First-principles data

surface reaction CHC(C)O(ads) + O(ads) → CC(C)O(ads) + OH(ads) on Ru(10-15)
functional: r2SCAN+rVV10//rev-vdW-DF2
remark: not checked against measurements
reaction energy E<sub>rxn</sub>, non-interacting separate adsorbates: 0.41 eV

H-elimination step cyclo[C(CHC)CCCHCHCH]* → cyclo[C(CC)CCCHCHCH]* + H* on an Mo(321) slab
functional: r2SCAN+rVV10//rev-vdW-DF2
remark: not checked against measurements
reaction energy E<sub>rxn</sub>, non-interacting separate adsorbates: -0.28 eV